Calculated properties

Q: What does TM give for a neutral Ge-on-Ag antisite (site 2 of 2) in Pd12Ag3Ge in P4/mmm (32-atom cell)?
A: The density of states within about 0.4 eV of the Fermi level is 0.813 states/eV per atom.

Q: What does AM05 give for Ca5Ge3O in Fmmm?
A: The density of states within about 0.4 eV of the Fermi level is 0.542 states/eV per atom.

Q: What does AM05 give for the point defect Vac_Pt^0 (next to 4 Pd, 6 Pt and 2 Zn) in Pd2Pt5Zn in C2/m (32-atom cell)?
A: The density of states within about 0.4 eV of the Fermi level is 1.047 states/eV per atom.

Q: What does DFT-PBEsol give for Al4IrRh2 in Cmmm?
A: The density of states within about 0.4 eV of the Fermi level is 0.370 states/eV per atom, the shear modulus (Hill average) is 86.66 GPa, the Young's modulus (Hill average) is 224.4 GPa, the Poisson's ratio (Hill average) is 0.294, the longitudinal speed of sound in a polycrystal is 6.023 km/s and the transverse speed of sound in a polycrystal is 3.251 km/s.

Task: estimate the HISS result for the point defect Vac_Pt^0 (site 1 of 5) in Pt12ScSn3 in P4/mmm (32-atom cell).
Answer: density of states within about 0.4 eV of the Fermi level 0.330 states/eV per atom

Q: What does HSEsol give for the point defect Ga_C (next to 3 C) in C3GeSi in Imm2 (1 in 30)?
A: The density of states within about 0.4 eV of the Fermi level is 0.068 states/eV per atom.

Q: What does DFT-PBEsol give for Co6PdPt5 in Immm?
A: The density of states within about 0.4 eV of the Fermi level is 1.178 states/eV per atom, the spin polarisation near the Fermi level is -57.27 % and the largest spin moment on one atom is 1.882 μB.

Q: What does DFT-PBEsol give for the point defect Cd_Zn (site 2 of 2) in AuSr2Zn3 in Fmmm (1 in 18)?
A: The density of states within about 0.4 eV of the Fermi level is 0.612 states/eV per atom.